DFT results

B2 InRh, -3% biaxial strain in the (001) plane, other dimensions held
functional: HSE03
calculated band gap: 0.00 eV

cubic AsK2NbO6 (Fm-3m)
functional: DSH
calculated band gap: 4.32 eV

monoclinic Hg2SSe4TeZn4 (C2), +1.2% shear strain between [100] and [010]
functional: LMBJ
calculated band gap: 1.54 eV

monoclinic Ge3SSe2 (C2/c)
functional: DFT (PBEsol)
calculated band gap: 0.00 eV